Calculated properties

crystal	case	theory	remark	(+2/0) charge transition level above the a-InGa3Zn2O8 VBM [eV]
near-interface N_O in an a-Al2O3/a-InGa3Zn2O8 stack	1.8 Å into the amorphous Al2O3 from interface 1, at a site bonded to 2 Al + 1 Ga	TASK	one site in one model; a metastable level in HSE06; the glass itself may hold the carrier; includes a wider rearrangement of the stack; the same calculation in HSE06 missed its lab check	0.58